r2SCAN+D3(BJ) run on HfTiSe4 (P-3m1), +3% uniaxial strain along [11-20], other dimensions held finished: theoretical minimum vertical band gap = 0.267 eV
r2SCAN run on Cd3SSe2 (Cm) finished: hole effective mass mh* harmonically averaged over directions = 0.330 m0